Calculated properties

- RP Sr₄Ti₃O₁₀, (001) film at +0.5% biaxial strain, space group I4/mmm, the ideal Ruddlesden-Popper cell's axes a ≤ b, single domain at 0 K and fixed strain: r²SCAN+rVV10 with PBEsol's Born charges and ε∞ (remark: this method missed its lab check; functionals disagree on whether it's polar) mean static permittivity 1120, static permittivity normal to the film 35.9, static permittivity along a 1660, static permittivity along b 1660, static permittivity along c 35.9
- tetragonal P42/nmc phase of Hf₀.₅Zr₀.₅O₂ with Y (3.12% of cation sites) and Gd (3.12% of cation sites), charge-balanced by vacancies on 1.56% of the O sublattice, stress-free, one quasi-random Hf15Zr15YGdO63 cell: HSE06 (remark: the same calculation in r2SCAN+rVV10 missed its lab check) mean static permittivity (at fixed strain) 51.7, lowest principal static permittivity (at fixed strain) 20.8, middle principal static permittivity (at fixed strain) 61.9, highest principal static permittivity (at fixed strain) 72.3
- polar orthorhombic (Pca21) HfO2 with Be on 3.12% of the cation sites and compensating vacancies on 1.56% of the O sites, (001) film at +2% biaxial strain, one quasi-random Hf31BeO63 cell: r2SCAN (remark: not checked against measurements) mean static permittivity (at fixed strain) 24.5, static permittivity normal to the film (at fixed strain) 25.4, mean optical permittivity 4.60, static permittivity along the long axis a (at fixed strain) 20.2, static permittivity along b (at fixed strain) 27.9, static permittivity along the polar axis c (at fixed strain) 25.4
- P21/c monoclinic phase of ZrO₂ with Y dopants on 6.25% of cation sites and Nb co-dopants on 6.25%, clamped to the polar phase's (001) plane at 0% biaxial strain, in its own lowest orientation, one quasi-random Zr28Y2Nb2O64 cell: LDA (remark: not checked against measurements) mean static permittivity (at fixed strain) 20.1, static permittivity normal to the film (at fixed strain, with its long axis along the film's normal and its twofold axis in the film's plane) 16.4, mean optical permittivity 5.38, lowest principal static permittivity (at fixed strain) 16.2, middle principal static permittivity (at fixed strain) 21.5, highest principal static permittivity (at fixed strain) 22.7
- tetragonal P42/nmc phase of HfO₂ with La (6.25% of cation sites) and Gd (6.25% of cation sites), charge-balanced by vacancies on 3.12% of the O sublattice, stress-free, one quasi-random Hf28La2Gd2O62 cell: LDA (remark: the same calculation in r2SCAN+rVV10 missed its lab check; the tetragonal cell is distorted, and is tetragonal only on average) mean static permittivity (at fixed strain) 31.3, lowest principal static permittivity (at fixed strain) 23.1, middle principal static permittivity (at fixed strain) 32.7, highest principal static permittivity (at fixed strain) 38.1
- tetragonal P42/nmc phase of Hf₀.₅Zr₀.₅O₂ with Y (6.25% of cation sites) and Ga (6.25% of cation sites), charge-balanced by vacancies on 3.12% of the O sublattice, stress-free, one quasi-random Hf14Zr14Y2Ga2O62 cell: HSE06 (remark: the same calculation in r2SCAN+rVV10 missed its lab check; the tetragonal cell is distorted, and is tetragonal only on average; the cell is held, and may deform if free) mean static permittivity (at fixed strain) 31.9, lowest principal static permittivity (at fixed strain) 21.2, middle principal static permittivity (at fixed strain) 35.7, highest principal static permittivity (at fixed strain) 39.0
- tetragonal (P42/nmc) Hf0.5Zr0.5O2 with uncompensated vacancies on 3.12% of the O sites, clamped to the polar phase's (111) plane at -2% biaxial strain, in its own lowest orientation, one quasi-random Hf16Zr16O62 cell: PBEsol (remark: the same calculation in r2SCAN+rVV10 missed its lab check; the tetragonal cell is distorted, and is tetragonal only on average; linear only in small fields; functionals disagree widely; the atoms moved further after the cell was relaxed, which leaves some stress) mean static permittivity (at fixed strain) 39.0, static permittivity normal to the film (at fixed strain, with its fourfold axis at about 55° to the film's normal) 45.0, lowest principal static permittivity (at fixed strain) 18.7, middle principal static permittivity (at fixed strain) 41.4, highest principal static permittivity (at fixed strain) 57.0
- tetragonal P42/nmc Hf₀.₅Zr₀.₅O₂ with Y substituting 6.25% of the cation sites and charge-compensating vacancies on 1.56% of the O sites, clamped to the polar phase's (001) plane at +2% biaxial strain, in its own lowest orientation, one quasi-random Hf15Zr15Y2O63 cell: r²SCAN+rVV10 (remark: this method missed its lab check; the tetragonal cell is distorted, and is tetragonal only on average) mean static permittivity (at fixed strain) 17.7, static permittivity normal to the film (at fixed strain, with its fourfold axis in the film's plane) 19.5, lowest principal static permittivity (at fixed strain) 14.0, middle principal static permittivity (at fixed strain) 19.0, highest principal static permittivity (at fixed strain) 20.1
- HfO₂ (polar orthorhombic Pca2₁) doped with Cd on 6.25% of the cation sublattice and charge-balanced by vacancies on 3.12% of O sites, stress-free, one quasi-random Hf30Cd2O62 cell: HSE06 mean static permittivity (at fixed strain) 20.4, static permittivity along the long axis a (at fixed strain) 18.5, static permittivity along b (at fixed strain) 21.2, static permittivity along the polar axis c (at fixed strain) 21.5
- tetragonal (P42/nmc) Hf0.5Zr0.5O2 with Si on 6.25% of the cation sites, clamped to the polar phase's (001) plane at -2% biaxial strain, in its own lowest orientation, one quasi-random Hf15Zr15Si2O64 cell: PBEsol (remark: the same calculation in r2SCAN+rVV10 missed its lab check; the tetragonal cell is distorted, and is tetragonal only on average) mean static permittivity (at fixed strain) 25.5, static permittivity normal to the film (at fixed strain, with its fourfold axis along the film's normal) 20.9, lowest principal static permittivity (at fixed strain) 20.6, middle principal static permittivity (at fixed strain) 26.8, highest principal static permittivity (at fixed strain) 29.0
- polar orthorhombic HfO₂ with Ce substituting for 6.25% of the cations, (001) film at +3% biaxial strain, one quasi-random Hf30Ce2O64 cell: PBEsol (remark: not checked against measurements) mean static permittivity (at fixed strain) 28.3, static permittivity normal to the film (at fixed strain) 28.0, mean optical permittivity 5.31, static permittivity along the long axis a (at fixed strain) 22.9, static permittivity along b (at fixed strain) 33.9, static permittivity along the polar axis c (at fixed strain) 28.0
- Sn-substituted perovskite BaTiO₃ (6 Sn on Ti sites per 8 formula units), one quasi-random cell, stress-free, space group P4mm, pseudocubic axes a ≤ b ≤ c, single domain at 0 K and fixed strain: r²SCAN+rVV10 with PBEsol's Born charges and ε∞ (remark: this method missed its lab check) mean static permittivity 23.1, static permittivity along a 25.1, static permittivity along b 25.1, static permittivity along c 19.1
- monoclinic (P21/c) HfO2 with Sc on 12.5% of the cation sites and F on 6.25% of the anion sites, stress-free, one quasi-random Hf28Sc4O60F4 cell: LDA mean static permittivity (at fixed strain) 16.6, lowest principal static permittivity (at fixed strain) 14.1, middle principal static permittivity (at fixed strain) 17.4, highest principal static permittivity (at fixed strain) 18.4
- rutile TiO2, (110) film strained 50% of the way to the lattice of RuO2, space group Cmm2, the ideal rutile cell's axes a ≤ b, single domain at 0 K and fixed strain: LDA (remark: the same calculation in r2SCAN+rVV10 missed its lab check; functionals disagree on how polar it is; the cell is polar, so this may be a frozen ferroelectric's response; undoped rutile TiO2 comes out much too soft) mean static permittivity 610, static permittivity normal to the film 384, static permittivity along a 298, static permittivity along b 298, static permittivity along c 1230
- anatase TiO₂ with 1 Ti replaced by Sn in a supercell of 16 formula units, stress-free, space group P-4m2, the ideal anatase cell's axes a ≤ b, single domain at 0 K and fixed strain: r²SCAN+rVV10 with PBEsol's Born charges and ε∞ (remark: this method missed its lab check) mean static permittivity 45.8, static permittivity along a 55.8, static permittivity along b 55.8, static permittivity along c 25.8
- anatase TiO2 with 1 Sr for Ti and 1 O vacancy in 12 formula units, lowest arrangement found, stress-free, space group P1, the ideal anatase cell's axes a ≤ b, single domain at 0 K and fixed strain: PBEsol (remark: the same calculation in r2SCAN+rVV10 missed its lab check; the anatase cell is partly reconstructed) mean static permittivity 37.2, static permittivity along a 38.7, static permittivity along b 44.9, static permittivity along c 27.9
- tetragonal P42/nmc Hf₀.₅Zr₀.₅O₂ with Y substituting 12.5% of the cation sites and charge-compensating vacancies on 3.12% of the O sites, clamped to the polar phase's (001) plane at 0% biaxial strain, in its own lowest orientation, one quasi-random Hf14Zr14Y4O62 cell: LDA (remark: the same calculation in r2SCAN+rVV10 missed its lab check; the tetragonal cell is distorted, and is tetragonal only on average) mean static permittivity (at fixed strain) 29.8, static permittivity normal to the film (at fixed strain, with its fourfold axis in the film's plane) 31.4, lowest principal static permittivity (at fixed strain) 24.8, middle principal static permittivity (at fixed strain) 29.2, highest principal static permittivity (at fixed strain) 35.4
- tetragonal P42/nmc HfO₂ with Mg substituting 3.12% of the cation sites and charge-compensating vacancies on 1.56% of the O sites, clamped to the polar phase's (111) plane at +1% biaxial strain, in its own lowest orientation, one quasi-random Hf31MgO63 cell: LDA (remark: the same calculation in r2SCAN+rVV10 missed its lab check; the tetragonal cell is distorted, and is tetragonal only on average) mean static permittivity (at fixed strain) 37.5, static permittivity normal to the film (at fixed strain, with its fourfold axis at about 55° to the film's normal) 33.3, lowest principal static permittivity (at fixed strain) 22.1, middle principal static permittivity (at fixed strain) 39.4, highest principal static permittivity (at fixed strain) 51.2
- tetragonal P42/nmc ZrO₂ with Ba substituting 3.12% of the cation sites and charge-compensating vacancies on 1.56% of the O sites, stress-free, one quasi-random Zr31BaO63 cell: r²SCAN+rVV10 (remark: this method missed its lab check; the cell is held, and may deform if free; linear only in small fields; functionals disagree widely) mean static permittivity (at fixed strain) 103.3, lowest principal static permittivity (at fixed strain) 21.1, middle principal static permittivity (at fixed strain) 84.1, highest principal static permittivity (at fixed strain) 204.8
- ZrO₂:Al,F (P21/c monoclinic) with 12.5% cation-site Al and 6.25% anion-site F, stress-free, one quasi-random Zr28Al4O60F4 cell: LDA mean static permittivity (at fixed strain) 18.4, lowest principal static permittivity (at fixed strain) 15.6, middle principal static permittivity (at fixed strain) 19.0, highest principal static permittivity (at fixed strain) 20.5
- Y/Ta co-doped tetragonal Hf₀.₅Zr₀.₅O₂ (P42/nmc) with 12.5% Y and 12.5% Ta on the cation sites, stress-free, one quasi-random Hf12Zr12Y4Ta4O64 cell: HSE06 (remark: the same calculation in r2SCAN+rVV10 missed its lab check) mean static permittivity (at fixed strain) 39.6, lowest principal static permittivity (at fixed strain) 22.8, middle principal static permittivity (at fixed strain) 42.7, highest principal static permittivity (at fixed strain) 53.3
- 12.5 cat.% Mo-doped tetragonal Hf₀.₅Zr₀.₅O₂ (P42/nmc) with compensating vacancies on 6.25% of cation sites, stress-free, one quasi-random Zr14Hf12Mo4O64 cell: PBEsol (remark: the same calculation in r2SCAN+rVV10 missed its lab check; the tetragonal cell is distorted, and is tetragonal only on average) mean static permittivity (at fixed strain) 32.6, lowest principal static permittivity (at fixed strain) 25.0, middle principal static permittivity (at fixed strain) 35.3, highest principal static permittivity (at fixed strain) 37.5
- RP-phase Sr₂TiO₄ co-doped with 1 K at the Sr site and 1 Ta at the Ti site per 4 f.u., lowest arrangement found, stress-free, space group Pmm2, the ideal Ruddlesden-Popper cell's axes a ≤ b, single domain at 0 K and fixed strain: LDA (remark: the same calculation in r2SCAN+rVV10 missed its lab check) mean static permittivity 65.5, static permittivity along a 90.0, static permittivity along b 90.0, static permittivity along c 16.5
- rutile TiO2 with 1 Si for Ti in 8 formula units, (001) film at 0% biaxial strain, space group C2/m, the ideal rutile cell's axes a ≤ b, single domain at 0 K and fixed strain: PBEsol (remark: the same calculation in r2SCAN+rVV10 missed its lab check; undoped rutile TiO2 comes out much too soft) mean static permittivity 109, static permittivity normal to the film 150, static permittivity along a 88.7, static permittivity along b 88.7, static permittivity along c 150
- monoclinic (P21/c) ZrO2 with N on 1.56% of the anion sites and F on 1.56% of the anion sites, stress-free, Zr32O62NF cell: LDA mean static permittivity (at fixed strain) 19.3, lowest principal static permittivity (at fixed strain) 16.0, middle principal static permittivity (at fixed strain) 20.2, highest principal static permittivity (at fixed strain) 21.8
- RP Sr₂TiO₄, (001) film clamped to the lattice of SrVO3, space group I4/mmm, the ideal Ruddlesden-Popper cell's axes a ≤ b, single domain at 0 K and fixed strain: LDA (remark: the same calculation in r2SCAN+rVV10 missed its lab check) mean static permittivity 37.2, static permittivity normal to the film 20.7, static permittivity along a 45.5, static permittivity along b 45.5, static permittivity along c 20.7
- a (111) superlattice of perovskite SrTiO3 and LaAlO3, 2 and 2 cation planes in turn, stress-free, space group P1, pseudocubic axes a ≤ b ≤ c, single domain at 0 K and fixed strain: PBEsol (remark: the same calculation in r2SCAN+rVV10 missed its lab check; functionals give different space groups; the cell is polar, so this may be a frozen ferroelectric's response; omits the quantum motion that keeps real SrTiO3 non-polar) mean static permittivity 44.9, static permittivity normal to the layers 46.2, static permittivity along a 44.8, static permittivity along b 44.8, static permittivity along c 45.3
- ZrO₂ (polar orthorhombic Pca2₁) doped with Ba on 6.25% of the cation sublattice and charge-balanced by vacancies on 3.12% of O sites, (001) film at 0% biaxial strain, one quasi-random Zr30Ba2O62 cell: r²SCAN+rVV10 (remark: not checked against measurements) mean static permittivity (at fixed strain) 25.9, static permittivity normal to the film (at fixed strain) 29.1, mean optical permittivity 4.98, static permittivity along the long axis a (at fixed strain) 22.7, static permittivity along b (at fixed strain) 25.7, static permittivity along the polar axis c (at fixed strain) 29.1
- rutile-phase TiO₂, (001) film strained 50% of the way to the lattice of SnO2, space group I-4, the ideal rutile cell's axes a ≤ b, single domain at 0 K and fixed strain: LDA (remark: the same calculation in r2SCAN+rVV10 missed its lab check; its symmetry isn't settled; undoped rutile TiO2 comes out much too soft) mean static permittivity 268, static permittivity normal to the film 411, static permittivity along a 197, static permittivity along b 197, static permittivity along c 411
- Pca2_1 Hf₀.₅Zr₀.₅O₂:(Gd,Sc) with 6.25% Gd and 6.25% Sc on the cation sublattice and 3.12% charge-compensating V_O on the O sublattice, stress-free, one quasi-random Hf14Zr14Gd2Sc2O62 cell: r²SCAN+rVV10 (remark: the polar phase is strongly distorted) mean static permittivity (at fixed strain) 26.4, static permittivity along the long axis a (at fixed strain) 21.0, static permittivity along b (at fixed strain) 26.6, static permittivity along the polar axis c (at fixed strain) 31.6
- tetragonal (P42/nmc) HfO2 with Sc on 6.25% of the cation sites and compensating vacancies on 1.56% of the O sites, clamped to the polar phase's (001) plane at 0% biaxial strain, in its own lowest orientation, one quasi-random Hf30Sc2O63 cell: r2SCAN (remark: the same calculation in r2SCAN+rVV10 missed its lab check; the tetragonal cell is distorted, and is tetragonal only on average) mean static permittivity (at fixed strain) 28.1, static permittivity normal to the film (at fixed strain, with its fourfold axis in the film's plane) 33.0, lowest principal static permittivity (at fixed strain) 18.8, middle principal static permittivity (at fixed strain) 32.2, highest principal static permittivity (at fixed strain) 33.3
- TiO₂ in the rutile structure with Ti partially replaced by Al and Ta (1 and 1, respectively, in 16 formula units), lowest arrangement found, stress-free, space group Fmmm, the ideal rutile cell's axes a ≤ b, single domain at 0 K and fixed strain: r²SCAN+rVV10 with PBEsol's Born charges and ε∞ (remark: this method missed its lab check; functionals disagree over twofold along one direction; undoped rutile TiO2 comes out much too soft) mean static permittivity 218, static permittivity along a 198, static permittivity along b 198, static permittivity along c 259